DFT results

1. 4H-SiC (P63mc), Al on Si's site next to interstitial H, in its lowest form at each charge: HSE (remark: not checked against measurements) relaxation volume in charge state 0 6.4 Å³, formation energy sensitivity to equibiaxial tensile strain in the (001) plane for the defect with charge 0, ∂E_form/∂ε -159 meV/%, rate of change of the formation energy with uniaxial-stress tensile strain along [100], q = 0, lowest value over orientations -71 meV/%, dE_f/dε for uniaxial stress ∥ [100] (ε > 0 in tension, q = 0, max. over orientations) -59 meV/%